| Crystal | Symmetry | Case | Method | Remark | Result |
|---|---|---|---|---|---|
| diamond cubic Si | Fd-3m | Au on Si's site next to Ge on Si's site, net spin 3 μB at charge 0 and 2 μB at charge -1, in a metastable form at charge -1 | DD-r2SCAN | the spin is unsure; the pair isn't bound at some charges; such barriers missed their lab check, and real ones can be far lower | Marcus capture barrier (electron capture at charge 0) 0.10 eV; Marcus capture barrier (hole capture at charge -1) 0.63 eV |
| α-quartz SiO₂ | P3₂21 | technetium dopant on a silicon site (TcSi), spin magnetic moments of 1 and 2 μB in charge states +2 and +1, respectively | r²SCAN | from an extrapolated curve; such barriers missed their lab check, and real ones can be far lower | Marcus capture barrier (hole capture at charge +1) 0.21 eV |